{"compound": "Ta3Mn2", "space_group": "R-3m", "method": "OFR2", "average volume per atom [A^3/atom]": 14.9}
{"compound": "InNb4C2S", "space_group": "No. 187", "method": "SevenNet-l3i5 (machine-learned potential)", "lowest zone-centre optic mode frequency (negative when imaginary) [1/cm]": 60.60}
{"compound": "InNi2PdSb", "space_group": "No. 156", "system": "P = 5 GPa", "method": "MACE-MPA-0 (machine-learned potential)", "remark": "without LO-TO splitting", "maximum zone-center phonon frequency (no LO-TO splitting) [1/cm]": 260}
{"compound": "ZnLa2N2", "space_group": "I4/mmm", "method": "GGA-PBEsol", "lowest zone-centre optic mode frequency (negative when imaginary) [1/cm]": 117.0, "phonon-limited basal-plane resistivity at room temperature [μΩ·cm]": 43.11, "ρ_ph(300 K) along c [μΩ·cm]": 23.61, "dimensionless electron–phonon coupling λ_el-ph": 0.569, "electron MFP at room temperature [nm]": 4.974}
{"compound": "GeSc2S4", "space_group": "No. 160", "method": "r2SCAN+rVV10", "formation enthalpy [eV atom⁻¹]": -1.65}
{"compound": "CsCl-type AlIr", "method": "MACE-MPA-0 (machine-learned potential)", "average volume per atom [A^3/atom]": 13.6}
{"compound": "CdHgBeO3", "space_group": "No. 44", "method": "HSE", "average volume per atom [A^3/atom]": 12.6}
{"compound": "ScLuSe2BrCl", "space_group": "No. 25", "method": "DFT-LDA", "average volume per atom [A^3/atom]": 25.5}